Crystal  Space group  Case  Theory  Remark  Result  measured
natisite-type lithium titanium silicate(001) surface  -  -  HSE06, as a correction to r2SCAN+rVV10  -  HSE06-calculated ionization energy (IE) 6.33 eV; electron affinity χ calculated with HSE06 1.06 eV  -
(110) tetragonal CoN₂OSr₃ surface  P4/mmm  -  the study of adsorption in HSE06+D4 (starting from r2SCAN's structures)  -  hydrogen adsorption energy E$_{ads}$ at the HSE06-D4 level -1.52 eV  -
EuNi$_{4}$As$_{2}$  P4$_{2}$/mnm  -  r2SCAN+rVV10  -  elongation of the crystal's equilibrium form 1.02; flatness of the Wulff construction 1; area-weighted mean surface energy from the Wulff construction 1.531 J m-2; ΔE$_{f}$ (5 nm particle) -0.396 eV/atom; sphericity of the equilibrium crystal shape 0.96  -
Y$_{3}$Zr$_{2}$N$_{4}$  C2/m  neutral point defect V$_\text{N}$, nitrogen-rich environment  r²SCAN  -  defect formation energy 4.41 eV  -
Ti3Si4  Cmcm  -  r²SCAN  -  elongation of the crystal's equilibrium form 1.05; flatness of the Wulff construction 1.13; percentage area of the main crystallographic form in the equilibrium habit 28 %; area-weighted mean surface energy from the Wulff construction 1.378 J m-2; ΔE$_{f}$ (5 nm particle) -0.422 eV/atom; sphericity of the equilibrium crystal shape 0.93  -
Be$_{2}$(BO$_{3}$)(OH)·H$_{2}$O  P1  -  r2SCAN+rVV10  -  calculated E$_{gap}$ 6.07 eV  -
TaNb$_{2}$AlB$_{8}$  P6/mmm  -  r²SCAN  -  formation energy -0.56 eV/atom  -
TaSb$_{3}$O$_{7}$  C222$_{1}$  -  r²SCAN  -  formation energy -1.80 eV/atom  -
Y$_{3}$ZrO  Pm$\bar{3}$m  -  r2SCAN+rVV10  -  volumetric mass density 5.39 g/cc; energy above the convex hull of competing phases 116 meV atom⁻¹; E$_{coh}$ per atom 5.56 eV/atom; density of states at the Fermi energy 0.73 per eV per atom  -
α-dinitrogen tetroxide(110) surface  -  -  r2SCAN+rVV10  -  surface energy σ 0.15 J m-2  -
Ti3ZnO  Cmcm  -  r2SCAN+rVV10  -  rigidity modulus 101 GPa; Young's modulus E 250 GPa  -
ordered Mg$_{0.5}$Zn$_{0.5}$Se(100) surface  Pmn2$_{1}$  slab: large  the study of adsorption in HSE06 (starting from r2SCAN's structures)  -  CO adsorption energy (HSE06) -0.40 eV  -
BaMgO$_{2}$(11$\bar{2}$1) surface  P3$_{1}$21  -  r²SCAN  -  surface energy σ 1.09 J m-2  -
UMn4Al8  I4/mmm  -  r²SCAN  -  transport spin polarization (negative if minority spins dominate) 34 %; lowest intraband plasma frequency over all polarization directions 3.19 eV; max. eigenvalue of the ω$_{p}$ tensor 3.70 eV; ρλ product 18.8 10⁻¹⁶ Ω m²; (ρλ)_min (best transport axis) 18.2 10⁻¹⁶ Ω m²; (ρλ)_max (worst axis) 20.2 10⁻¹⁶ Ω m²  -
Rb$_{2}$HgSiSe$_{4}$(110) surface  I$\bar{4}$2m  -  r²SCAN  -  surface energy σ 0.19 J m-2  -
tetragonal AsPd₅Sm  P4/mmm  -  r²SCAN  -  atomic volume 17.2 Å³ per atom  -
V5C2  C2/c  -  GGA-PBEsol  -  incompressibility 268 GPa  -
Sr$_{7}$PbNb$_{16}$O$_{32}$  Cm  -  r2SCANh  -  magnetic moment 0.00 μB per atom  -
SiAsN3  P21  -  r2SCAN+rVV10  -  formation energy -0.27 eV/atom  -
Ba$_{2}$H$_{3}$I  P$\bar{3}$m1  -  r²SCAN  -  formation energy -1.06 eV/atom  -
Nb$_{2}$IrB$_{2}$(031) surface  Pnnm  -  r²SCAN  -  surface energy σ 2.79 J m-2  -
Mg2Pd3Au  Cmmm  (131) surface  RPBE  -  H adsorption energy (RPBE) -0.414 eV; ΔE_CO* (RPBE) -1.12 eV; difference in adsorption energy (H minus CO) calculated with the RPBE functional 0.71 eV  -
Cd4Te3S  Pmm2  -  the study of doping limits (r2SCAN+rVV10, against HSE06's band edges)  -  n-type doping limit below the conduction band minimum -0.49 eV; lowest Fermi level attainable by p-type doping, referenced to the VBM -0.22 eV; doping limit (lesser of n-type and p-type) -0.49 eV  -
inverse perovskite La$_{3}$InO(110) surface  -  -  r2SCAN+rVV10  -  workfunction 2.79 eV  -
alpha-zirconium(10$\bar{1}$0) surface  P6$_{3}$/mmc  -  r²SCAN  -  workfunction 3.75 eV  Zr (P63/mmc): work function 4.21 eV (polycrystal, thermionic)
In3AlO6  R-3  (21-34) surface  r²SCAN  -  surface energy σ 1.37 J m-2  -
PbGe$_{7}$  P$\bar{4}$3m  -  LDA  -  volumetric mass density 6.15 g/cc; energy above the convex hull of competing phases 116 meV atom⁻¹; density of states at the Fermi energy 0.07 per eV per atom  -
CaRuSn2  Cmcm  -  r²SCAN  -  rigidity modulus 38 GPa; Young's modulus E 97 GPa  -
TiTa$_{3}$B$_{4}$(001) surface  Pmm2  -  PET-MAD, on structures that it relaxed and DFT didn't  on the Ti side of (001), O next to Ti, H to B and Ti  machine-learned force field (MLFF) energy of side-by-side H$_{2}$O dissociation products at MLFF-optimized geometries -2.24 eV  -
CdAlSbTe  Pmm2  neutral point defect V$_\text{Te}$, tellurium-rich environment  r2SCAN+rVV10  -  defect formation energy 3.19 eV  -
Lu$_{2}$Rh$_{9}$B$_{6}$  P6/mmm  -  r²SCAN  -  atomic volume 13.3 Å³ per atom  -
strontium hexafluorosilicate  R$\bar{3}$m  -  r2SCAN+U  -  rigidity modulus 32 GPa; Young's modulus E 83 GPa  -